{"formula": "ordered Si₀.₅Ge₀.₅", "sg": "Amm2, #38", "case": "(100)-plane biaxial strain: +2.4%, cell clamped out of plane", "xc": "PET-MAD-S 1.6 (machine-learned potential)", "wavenumber of the lowest-lying optical phonon at the Brillouin zone centre (negative if imaginary) [cm^-1]": 82.08}